Simulation summary

According to DFT (r2SCAN), a (10-10) film of TaAu5 (about 13 Å thick ({11-20} on the underlying hexagonal axes), with Hg for the outermost Au) has a DOS within ~0.2 eV of E_F of 0.526 states/eV per atom.
At the DFT (r2SCAN) level, the (010) facet of Mg2TaN3 in C2/m (t_film = 4.6 Å) shows an average nearest-neighbor distance of 2.066 Å, a vertical distance between the film's topmost and bottommost nuclei of 3.309 Å and a min. internuclear distance of 1.978 Å.
At the r2SCAN+SOC level, Al_{Ru}[0] (next to 4 Al, 1 Nb and 3 Ti) in Ti2NbRu6Al3 in P-3m1 (36-atom supercell, referenced to the pure elements) (remark: doubtful: it includes the strain energy of another functional's geometry) shows an E_form of 0.11 eV.
According to TM, 2H-CuAlO2 has a computed widest band gap in the vicinity of the Fermi level of 1.991 eV and a computed HOMO-LUMO energy gap ΔE_HL of 1.991 eV.
According to hybrid DFT (HSE06), NaHoS2 in R-3m (remark: not the ground state) has a computed bandgap energy of 3.20 eV.
According to DFT (r2SCAN), the (0001) facet of Ti6Bi2N in P-3m1 (t_film = 9.6 Å) has a surface energy per unit area of 1.52 J/m².
According to rVV10, ThOPo in P4/nmm has a lowest optical phonon frequency at Γ (imaginary shown as negative) of 56.22 cm^-1.
At the DFT (r2SCAN) level, KAuC2 in P42/mmc shows an electron effective mass m* of 0.28 m0.